| Compound | Symmetry | Case | Method | Remark | ²³Na quadrupolar coupling constant C_Q [MHz] | Asymmetry parameter of the electric-field-gradient (EFG) tensor | Local spin population from Voronoi analysis [electrons] | Atomic s spin population ρ_s (PAW sphere) [electrons] |
|---|---|---|---|---|---|---|---|---|
| tetragonal TiSrO3 | I4/mcm, no. 140 | sodium–scandium defect pair (NaSr–ScTi), charge -1, spin 1/2, about C1 symmetry, nucleus: Na with 9 O at 2.52 to 2.89 Å, part of the defect, 2.74 Å from the atom with the most spin | DFT-HSE06 | this charge is never the stable one; some of the distortion may be the host's own | 0.86 | 0.54 | -0.002 | -0.001 |